Computed values

compound & space group & system & functional & remark & result \\
\hline
*HCN → *CN + *H on Ni$_2$Al$_3$(10$\bar{1}$1) (Al-terminated) & - & - & RPBE//rev-vdW-DF2 & not checked against measurements & reaction energy E$_{rxn}$, non-interacting separate adsorbates 0.50 eV \\
reaction Mo((CH3)3CN)2(N(CH3)2)2* → Mo((CH3)3CN)2(N(CH3)2)* + N(CH3)2* on Si-terminated Mo5Si3(110) & - & - & harmonic transition-state theory on RPBE//rev-vdW-DF2 & the barrier may be far too high, as the top wasn't joined to the reactant; no saddle, as the path falls straight to the products; the reactant is unbound in this method, so this means little & log10(k$_1$/s⁻¹), forward step, T = 200 °C 4.0; log10(k$_1$/s⁻¹), forward step, T = 300 °C 5.4; log10(k$_1$/s⁻¹), forward step, T = 400 °C 6.4 \\
hexagonal GeO$_2$ & - & complex formed by substitutional hafnium on the germanium site and substitutional nitrogen on the oxygen site, charge +1, spin 1, about C1 symmetry, nucleus: Ge with 3 O at 1.73 Å and 1 N at 1.90 Å, 1.9 Å from the atom with the most spin & PBEsol on HSE06 geometries & the isotropic part lacks core polarization & a$_{iso}$(⁷³Ge) 16.7 MHz; uniaxial part (A∥ − A$_{iso}$)/2 of the Ge-73 hyperfine tensor 0.53 MHz \\
heavily tin-doped InAlP$_2$ (P-4m2) with 12.5% aluminum-site substitution (1.4×10²¹ cm⁻³) & - & ordered alloy, periodically repeated neutral dopants, lattice constants fixed at the undoped r2SCAN values, no SOC & r2SCAN meta-GGA & not checked against measurements; its carriers are neither clearly free nor bound & proportion of the CBM wavefunction residing on Sn 5.4 %; minority-minus-majority spin splitting of the conduction band minimum (CBM) 0.027 eV \\
diamond cubic Si & - & complex formed by sulfur at a substitutional site and selenium at a substitutional site, global-minimum configuration found for each charge state & DD-r2SCAN & - & lowest eigenvalue of the elastic dipole tensor in charge state 0 (positive for lattice expansion) 0.2 eV; second-largest principal component of the elastic dipole tensor for charge state 0 (positive if the defect expands the lattice) 0.2 eV; largest principal value of the elastic dipole tensor in charge state 0 (positive for lattice expansion) 5.9 eV \\
Pt & Fm$\bar{3}$m, #225 & sheared along [1$\bar{1}$0] on (110), cell otherwise free to relax & RPBE & sensitive to the electronic smearing; past the first instability in r2SCAN & shear stress (true) at 21% applied shear strain 3.69 GPa; shear stress (true) at 22.8% applied shear strain 3.65 GPa; shear stress (true) at 24.5% applied shear strain 3.45 GPa \\
intermediate in the gas-phase ligand metathesis IrCl(CO)$_3$ + Si$_2$H$_6$ → IrH(CO)$_3$ + SiH$_3$SiH$_2$Cl & - & singlet, Ir–Cl not yet broken, Ir–H already formed, no other reacting bond present & ωB97X-D3(BJ) & - & distance between the Si and Cl atoms that become bonded in the reaction 3.17 Å; Mayer bond order of the Si–Cl bond formed in the reaction 0.08 \\
MgZn3Se4 & P-43m & interstitial Al, an ordered alloy & HSE06 + a hydrogenic model with r2SCAN's band mass & a lower state may be missing; the guest may have taken a host atom's site; the host's gap may be too narrow; this method missed its lab check & (0/+) charge transition level above the VBM 2.61 eV; (0/+) charge transition level below the CBM 0.03 eV \\
diamond(100)-(2×1), with one H on each dimer atom, after replacing 1.0 H per nm² by F & - & removal of one surface atom as CF(g), 1.01 nm² surface cell & rev-vdW-DF2//r2SCAN+rVV10 & not checked against measurements; an upper bound & energy cost of removal at the easiest site found, with any ligands abstracted from the surface 9.10 eV \\
amorphous SiO$_2$ with a surface OH density of 4.1 nm⁻² & - & band of the O-H stretch of OH bonded to Si (2 modes per cell) at the reacting site after the step O-H* + O-HfBr3* → (O)2HfBr2* + HBr (earlier: HfBr4 binds at O-H and loses Br as HBr), cell area 1.5 nm² & rev-vdW-DF2 & one small patch, and a learned potential made the glass; the product may have lower forms & average length of the stretching bonds 0.972 Å \\
S diffusion along the Σ13 (431)[-111] symmetric tilt grain boundary in fcc Cu & - & - & RPBE & the same calculation in r2SCAN missed its lab check; may depend on the cell's width & activation energy Q for diffusion parallel to [$\bar{1}$11], incl. any defect formation 1.10 eV; activation energy in the easiest direction minus the bulk value -0.18 eV; effective boundary activation energy with segregation, Q$_{gb}$ + E$_{seg}$, minus the bulk activation energy (lowest-Q direction) -1.11 eV \\
amorphous indium-gallium oxide (1:1 In:Ga) & - & O atom (bonded to 2 In and 1 Ga; 3.96 Å from the defect) at an O vacancy (charge 0; the missing O was bonded to 3 Ga; nearest metals Ga at 1.4 Å, Ga at 1.9 Å, Ga at 2.3 Å, In at 3.4 Å and Ga at 3.7 Å) & HSE06 on r2SCAN geometries & such values missed their lab check; a learned potential made the glass & ¹⁷O C_Q 6.49 MHz \\